Relaxed structures from a DFT study of an O vacancy near the interface of Al2O3/SiO2 on Si(001)

They can include metastable forms and reference structures, such as a clean host or a free molecule. Learned potentials proposed many of the starting structures, and made any amorphous part.

A periodic cell (Al84H8O237Si236, charge +1, net moment 1 μB), relaxed in HSE06:
565
Lattice="10.8885 10.8885 0 -10.8885 10.8885 0 -0.3053 0.1939 35.7492" pbc="T T T"
O 5.512 10.952 0.018
Si -3.806 7.104 0.091
O 8.152 8.206 0.083
Si 1.056 6.596 0.306
Si 1.066 17.476 0.301
Si -1.65 9.402 0.392
Si -4.321 12.136 0.414
Si -1.057 4.305 0.547
Si 9.27 9.398 0.489
Si -6.571 10 0.549
Si 6.63 12.062 0.472
Si 4.315 10.012 0.595
Si -8.901 12.706 0.636
Si 2.015 12.698 0.642
Si -7.29 14.488 0.572
Si 3.617 14.469 0.561
Si -1.009 15.168 0.585
Si -3.688 18.096 0.896
Si -5.407 8.205 1.528
Si -2.724 5.557 1.617
Si 2.701 16.35 1.631
Si 2.674 5.466 1.653
Si -0.01 8.241 1.652
Si -2.754 10.961 1.73
Si 0.045 19.123 1.688
Si 0.153 2.758 1.791
Si 5.363 8.268 1.786
Si 8.168 10.944 1.834
Si -5.477 13.645 1.798
Si 0.183 13.621 1.816
Si 5.449 13.639 1.77
Si -2.62 16.306 1.874
Si -8.012 11.068 2.032
Si 2.863 11.063 2.063
Si -6.769 6.854 2.932
Si -4.052 4.184 3.013
Si -1.283 1.42 3.094
Si 4.046 6.802 3.055
Si -1.363 6.886 3.058
Si -9.487 9.591 3.097
Si -4.098 9.552 3.05
Si 1.366 9.568 3.079
Si -1.314 12.281 3.054
Si -4.099 15.004 3.132
Si 1.401 4.174 3.178
Si 6.83 9.581 3.193
Si 1.435 15.063 3.172
Si -1.28 17.804 3.168
Si 4.238 12.38 3.348
Si -6.675 12.371 3.362
Si -2.677 2.81 4.398
Si -5.425 5.527 4.381
Si -8.102 8.192 4.391
Si -2.708 8.241 4.428
Si 2.727 8.201 4.438
Si 0.018 10.935 4.449
Si -2.668 13.642 4.438
Si -0.018 5.52 4.46
Si 5.447 5.51 4.464
Si -10.852 10.94 4.468
Si -5.354 10.884 4.541
Si 0.041 16.38 4.512
Si -2.683 19.117 4.519
Si 2.768 2.852 4.567
Si 5.518 10.924 4.606
Si 2.791 13.74 4.565
Si -1.347 4.141 5.821
Si -4.066 6.871 5.773
Si 1.372 6.854 5.811
Si -6.774 9.544 5.825
Si 4.095 9.546 5.846
Si -1.342 9.583 5.808
Si -9.497 12.316 5.831
Si -3.989 12.276 5.836
Si 1.389 12.312 5.808
Si 6.917 12.33 5.836
Si -1.34 15.009 5.834
Si -4.066 17.746 5.828
Si 1.431 17.756 5.807
Si -1.315 20.491 5.848
Si -6.761 15.071 5.895
Si 4.158 15.097 5.855
Si 0.031 2.784 7.191
Si -2.712 5.517 7.154
Si 2.737 5.531 7.21
Si -5.405 8.2 7.188
Si 0.025 8.224 7.158
Si 5.474 8.209 7.208
Si -8.133 10.937 7.161
Si -2.658 10.935 7.21
Si 2.74 10.946 7.168
Si 8.231 10.963 7.214
Si -5.374 13.652 7.161
Si 0.044 13.659 7.195
Si 5.515 13.681 7.159
Si -2.699 16.386 7.177
Si 2.769 16.416 7.206
Si 0.059 19.108 7.161
Si -4.055 4.162 8.524
Si -1.328 6.862 8.518
Si -9.478 9.571 8.521
Si -4.035 9.567 8.547
Si 1.394 9.569 8.515
Si 6.853 9.585 8.547
Si -6.752 12.297 8.503
Si 4.136 12.311 8.493
Si -4.058 15.03 8.527
Si -1.309 17.749 8.517
Si -1.299 1.414 8.565
Si 1.393 4.149 8.561
Si -6.774 6.874 8.567
Si 4.098 6.87 8.568
Si -1.299 12.287 8.556
Si 1.409 15.036 8.552
Si -2.672 13.688 9.848
Si -2.677 2.813 9.851
Si -5.436 5.488 9.901
Si 0.032 5.533 9.912
Si -8.14 8.23 9.915
Si -2.658 8.212 9.912
Si 2.738 8.234 9.913
Si -10.829 10.901 9.887
Si -5.437 10.914 9.876
Si 0.056 10.897 9.893
Si 5.447 10.929 9.875
Si -8.082 13.674 9.876
Si 2.811 13.676 9.881
Si -5.44 16.37 9.892
Si 0.046 16.416 9.908
Si -2.653 19.106 9.898
Si -4.064 12.326 11.136
Si 6.821 12.338 11.141
Si -1.337 4.157 11.234
Si -4.063 6.846 11.219
Si -9.423 12.257 11.167
Si 1.467 12.254 11.168
Si -1.33 15.04 11.223
Si -4.062 17.735 11.202
Si 1.394 6.893 11.305
Si -1.256 9.528 11.299
Si -6.786 9.56 11.284
Si 4.099 9.565 11.277
Si -6.786 15.051 11.311
Si 4.105 15.055 11.315
Si 1.4 17.779 11.305
Si -1.257 20.42 11.29
Si 0.125 2.763 12.437
Si -2.68 10.992 12.438
Si 8.206 10.993 12.433
Si 0.128 13.651 12.435
Si -2.739 5.501 12.593
Si -5.418 8.162 12.608
Si 5.471 8.165 12.594
Si -8.153 10.929 12.631
Si 2.737 10.926 12.636
Si -5.366 13.65 12.566
Si 5.523 13.66 12.58
Si -2.735 16.388 12.575
Si 2.722 5.542 12.703
Si 2.725 16.43 12.709
Si 0.09 8.193 12.79
Si 0.086 19.082 12.779
Si -1.281 1.457 13.716
Si -1.276 12.345 13.717
Si -4.025 9.644 13.764
Si 6.863 9.642 13.759
Si -6.76 12.32 13.887
Si 4.127 12.321 13.89
Si -4.021 4.097 13.996
Si 1.29 4.104 13.951
Si -1.379 6.742 14.037
Si -4.015 14.977 13.971
Si 1.291 14.992 13.951
Si -1.383 17.631 14.027
Si -6.728 6.845 14.117
Si 4.163 6.846 14.104
Si -9.433 9.643 14.171
Si 1.464 9.638 14.186
Si -2.221 3.07 15.105
Si -2.498 8.523 15.096
Si -5.483 10.827 15.13
Si 5.409 10.829 15.128
Si -2.218 13.962 15.101
Si -2.504 19.406 15.097
Si -0.548 4.87 15.236
Si -0.319 10.843 15.235
Si 10.563 10.839 15.23
Si -7.966 13.853 15.181
Si 2.92 13.851 15.186
Si -0.549 15.763 15.229
Si -5.637 16.004 15.338
Si -7.703 8.566 15.427
Si 3.202 8.557 15.441
O -1.273 9.539 15.376
Si 5.243 16.011 15.371
O -1.279 20.424 15.376
O -6.51 9.649 15.603
O 4.388 9.648 15.607
O -6.865 14.974 15.6
O 4.019 14.972 15.611
H -4.843 11.43 16.323
H 6.055 11.432 16.319
O -2.592 13.123 16.478
O 8.289 13.11 16.476
H -0.153 5.186 16.636
O 7.72 8.338 16.583
O -3.169 8.353 16.578
O -8.553 13.255 16.579
O 2.332 13.251 16.583
H -0.159 16.083 16.629
O -0.451 0.664 16.7
O -0.449 11.558 16.703
O -5.076 16.262 16.835
O -5.116 5.382 16.883
O -8.008 8.195 17.005
O 2.927 8.173 17.024
Si -1.697 12.235 17.514
Si 9.185 12.221 17.51
O -3.004 6.249 18.04
Si -2.802 7.831 18.036
Si -2.797 18.708 18.042
O -2.998 17.126 18.055
O -7.043 10.401 18.233
O 3.838 10.401 18.237
Si -8.31 13.264 18.166
Si 2.581 13.262 18.169
Si -4.377 5.429 18.307
O 8.321 11.16 18.347
Si -4.377 16.303 18.277
Si -7.648 8.908 18.41
Si 3.257 8.901 18.43
O -2.565 11.181 18.355
O -1.076 2.429 18.517
O -6.74 12.892 18.535
O 4.151 12.889 18.535
O -1.058 13.332 18.516
O -1.311 8.064 18.618
O -1.303 18.949 18.613
O 2.303 3.829 18.843
O 2.31 14.716 18.845
O -9.26 12.173 18.875
O 1.632 12.174 18.881
O -3.939 4.023 18.971
O -3.955 14.896 18.95
O 7.088 8.642 19.135
O -3.805 8.662 19.119
O 1.839 9.028 19.225
O -9.052 9.056 19.226
Si -6.555 11.487 19.306
Si 4.334 11.485 19.31
O 5.676 6.148 19.398
O -5.169 6.161 19.46
O -6.701 8.217 19.461
O 4.205 8.258 19.514
Al 7.609 10.35 19.687
Al -3.281 10.362 19.69
O -5.05 11.124 19.884
O 5.839 11.119 19.886
Al 5.736 7.722 20.04
Al -5.16 7.765 20.037
Si -0.943 2.706 20.075
Si -0.933 13.609 20.075
Si -1.216 8.023 20.246
Si -1.198 18.899 20.241
O 0.094 3.905 20.281
Si 1.708 4.027 20.341
O 0.108 14.805 20.291
Si 1.724 14.92 20.346
Si -3.824 14.677 20.547
Si -3.816 3.793 20.568
O -1.717 9.55 20.613
O 9.181 9.533 20.616
Al -9.351 11.903 20.57
Al 1.54 11.91 20.576
O -7.401 11.581 20.737
O 3.492 11.585 20.741
O -2.351 13.982 20.738
O -0.343 1.32 20.817
O -2.354 3.075 20.755
Si 1.555 8.774 20.764
O -0.341 12.221 20.822
Si 1.566 19.665 20.763
O 2.141 5.417 20.939
O -1.974 6.802 20.887
O 0.254 7.885 20.859
O 2.182 16.302 20.943
O -1.95 17.669 20.869
O 0.274 18.763 20.852
O -4.986 13.692 21.025
O 5.904 13.697 21.031
O 2.144 2.661 21.23
O 2.153 13.553 21.237
O 7.803 11.337 21.288
O -3.085 11.355 21.291
Al -4.646 12.061 21.411
Al 6.248 12.064 21.408
O -9.509 10.264 21.489
O 1.382 10.268 21.483
O -3.721 5.027 21.645
Al -1.399 10.973 21.645
Al 9.492 10.961 21.643
O -3.74 15.926 21.604
O 6.046 7.974 21.723
O -4.865 8.129 21.692
O 2.523 8.147 21.919
O 2.551 19.045 21.909
Al -2.073 5.619 22.142
Al -2.092 16.493 22.127
Al 2.844 6.38 22.158
Al -7.341 12.801 22.219
Al 3.555 12.805 22.225
Al 2.89 17.278 22.15
O 4.464 5.815 22.481
O 4.51 16.718 22.507
O -5.747 12.03 22.778
O 5.151 12.036 22.778
O -1.014 4.517 22.877
O -1.047 15.389 22.878
Al -8.536 9.919 23.049
Al 2.346 9.916 23.047
Al -4.637 16.834 23.013
Al -4.603 5.907 23.075
Al -5.315 8.642 23.237
Al 5.563 8.62 23.219
O -0.88 10.857 23.248
O 10.003 10.863 23.249
O -8.296 11.701 23.362
O 2.605 11.7 23.369
O -2.812 6.414 23.55
O 4.039 9.525 23.517
O -7.541 14.036 23.529
O 3.356 14.041 23.539
O -2.828 17.322 23.512
O -6.851 9.528 23.567
O 2.322 5.818 23.764
O 2.355 16.719 23.753
Al 4.005 4.753 23.9
Al 4.009 15.647 23.92
O -5.017 15.417 24.03
O -4.489 10.001 24.097
O 6.397 9.984 24.057
Al 4.925 10.986 24.149
O 5.877 15.4 24.075
O 0.495 2.454 24.239
Al -5.955 11.004 24.171
O 0.509 13.334 24.237
O -5.057 7.274 24.268
O 5.791 7.26 24.256
Al -0.775 3.732 24.359
Al -0.766 14.61 24.355
O -0.132 18.411 24.43
Al -0.71 1.148 24.48
O -0.145 7.521 24.462
Al -0.692 12.026 24.482
Al -8.691 13.065 24.5
Al 2.211 13.064 24.512
O -9.222 9.417 24.603
O 1.666 9.415 24.605
Al -1.866 18.089 24.735
Al 1.032 6.265 24.827
Al -1.874 7.195 24.788
Al 1.056 17.165 24.807
O -1.933 2.358 24.887
O -1.916 13.229 24.892
O -2.047 8.933 25.024
O -2.043 19.823 24.994
Al -0.134 9.256 25.227
Al -0.133 20.151 25.202
O -0.072 4.96 25.409
O -0.026 15.842 25.376
Al -3.552 9.619 25.541
Al 7.333 9.611 25.505
Al -7.733 9.378 25.648
O 4.095 4.692 25.677
Al 3.143 9.378 25.66
O -6.726 10.947 25.749
O 4.168 10.931 25.736
O -11.011 11.037 25.73
O -0.106 11.033 25.737
O 4.094 15.587 25.699
Al -4.957 15.12 25.762
Al 5.92 15.119 25.809
O -7.106 7.758 25.91
O 3.758 7.753 25.906
Al -5.463 7.198 25.994
Al 5.402 7.181 25.976
O -5.106 13.18 25.953
O 5.779 13.184 25.968
O -8.237 13.045 26.206
Al -3.247 12.999 26.202
O 2.67 13.041 26.219
Al 7.631 13.005 26.198
O -3.172 11.112 26.32
O 7.701 11.111 26.282
O -3.279 14.794 26.341
O -3.292 3.912 26.387
O -2.012 17.613 26.448
O 1.491 6.529 26.514
O -2.039 6.738 26.511
O 1.528 17.416 26.494
O -4.633 8.662 26.625
O 6.235 8.661 26.577
O -4.601 5.843 26.708
O -4.591 16.723 26.665
Al -6.568 12.586 26.804
Al 4.329 12.578 26.815
O -0.153 9.055 27.04
O -0.146 19.935 27.011
Al 3.311 4.668 27.214
Al 0.271 5.333 27.191
Al 3.332 15.569 27.245
Al 0.307 16.213 27.153
Al -2.884 16.26 27.241
Al -2.91 5.376 27.308
O -8.383 9.194 27.306
O 2.491 9.193 27.314
O 1.633 4.196 27.542
Al 2.635 7.427 27.511
Al -10.728 10.951 27.468
Al 0.178 10.97 27.479
O 1.658 15.084 27.548
Al 2.65 18.32 27.517
O -0.08 2.039 27.722
Al -1.291 7.917 27.72
O -0.048 12.928 27.726
Al -1.288 18.787 27.668
O -1.243 4.503 27.813
O -1.194 15.37 27.761
Al 1.642 2.384 27.85
O 3.893 6.173 27.93
O 8.103 12.769 27.942
Al 1.673 13.279 27.875
Al 8.12 10.942 28.026
O -2.771 12.788 27.953
O -6.714 14.177 27.953
O 4.197 14.191 27.985
O 3.908 17.073 27.964
Al -2.753 10.956 28.069
O -9.136 11.439 28.062
O 1.776 11.443 28.08
O 8.182 8.866 28.186
O -2.697 8.892 28.251
Al -1.443 2.85 28.426
Al 6.4 8.747 28.373
Al -4.479 8.755 28.429
O -6.534 11.578 28.398
O 4.365 11.575 28.399
Al -1.413 13.744 28.419
O -0.285 17.492 28.42
O -0.318 6.604 28.473
Al -7.86 10.338 28.485
Al 3.043 10.327 28.491
O -1.101 10.827 28.735
O 9.758 10.784 28.706
O -6.25 9.02 28.88
O 4.634 9.017 28.851
O -4.218 10.706 28.992
O 6.669 10.681 28.964
O -2.751 16.668 29.146
O -2.803 5.762 29.33
O 6.047 7.123 29.323
O -4.842 7.139 29.433
O 2.319 7.215 29.396
O 2.329 18.129 29.399
Al -0.996 5.295 29.646
Al 4.116 6.677 29.648
Al -0.947 16.189 29.581
O 2.245 2.695 29.654
Al -6.75 6.715 29.681
Si -5.426 11.569 29.694
Si 5.478 11.554 29.69
O 2.28 13.607 29.683
Al -6.867 14.111 29.712
Al 4.059 14.135 29.754
O -1.566 3.557 30.042
O -1.538 14.479 30.029
O 0.785 4.814 30.235
O -8.056 9.882 30.207
O 2.852 9.852 30.21
O -5.543 13.076 30.204
O 5.368 13.058 30.214
O 0.829 15.728 30.208
Si -3.761 17.267 30.277
O 4.011 4.959 30.366
Si 9.872 10.707 30.358
Si -0.925 10.777 30.384
O 4.116 15.887 30.434
Si -3.765 6.476 30.465
Si -6.573 9.228 30.506
Si 4.338 9.195 30.483
Al 1.239 6.664 30.715
O -10.397 10.966 30.691
O 0.582 11.069 30.714
Al 1.242 17.571 30.702
O -1.218 9.258 30.788
O -1.404 20.098 30.778
Si 1.347 3.393 30.9
O -5.742 10.543 30.936
O 5.17 10.509 30.921
O 8.877 11.814 30.879
O -1.939 11.859 30.927
Si 1.396 14.334 30.923
O -0.608 17.536 30.924
O -0.604 6.656 30.977
O 4.379 7.761 31.125
O -6.553 7.808 31.17
O -3.003 7.625 31.297
O -4.362 16.175 31.311
O -3.044 18.284 31.311
Al -1.492 2.487 31.447
Al -9.204 10.108 31.506
Al 1.725 10.124 31.519
Al -1.458 13.444 31.469
Si -1.458 7.909 31.596
Si -1.522 18.725 31.575
O 0.23 2.61 31.68
O -4.308 5.602 31.726
O 0.261 13.597 31.726
O 2.626 3.565 31.93
Si 3.34 5.012 31.935
O 2.697 14.504 31.938
O 2.26 6.141 32.022
O 1.218 8.453 31.977
Si 3.384 15.973 31.981
O 2.244 17.046 32.012
O 1.163 19.332 31.961
O -2.562 2.842 32.7
O -8.37 10.952 32.736
O -2.54 13.813 32.719
O 2.596 10.937 32.75
Si -4.804 16.439 32.891
O 4.526 5.108 32.995
O 4.46 16.206 33.129
O -1.083 18.868 33.132
O -1.032 8.022 33.156
Si -4.841 5.557 33.289
Si 0.534 8.362 33.478
Si 0.479 19.241 33.461
O -4.262 4.281 34.046
O -4.037 15.531 33.973
O 0.589 20.746 34.047
Si -3.137 3.13 34.124
O 0.652 9.867 34.058
Si -3.151 14.169 34.114
Si -8.944 10.778 34.207
Si 2.01 10.77 34.216
O -4.57 6.789 34.33
O 1.168 7.355 34.567
O 1.121 18.241 34.553
O -4.055 13.008 34.796
O -9.379 12.164 34.916
O 1.578 12.16 34.919
O 7.039 12.76 34.858
H -7.204 14.943 34.918
H 3.66 14.89 34.892
H 9.36 10.218 34.968
H -1.431 10.316 34.969
O -1.93 3.645 35.057
O -7.901 9.876 35.072
O 3.041 9.855 35.092
O -1.962 14.507 35.147
O -3.014 8.469 35.573
O -0.333 5.622 35.705
O -5.739 11.219 35.707
O -0.372 16.535 35.725
